Simulation summary

crystal, case, functional, minimum C–H bond length [Å], largest bond length d(C–H) [Å], C-Al bond distance [Å], C–Al bond length to the surface [Å], Δz above the uppermost heavy atom of the adsorbate-free surface [Å]
"Al2O3(0001) (α phase, clean surface)", "C atom (bonded to 3 H and Al, and to Al of the surface; one of 2 alike) of intact adsorbed AlMe2Cl, coverage 0.73 per nm²", r2SCAN+rVV10, 1.09, 1.11, 2.22, 2.11, 2.3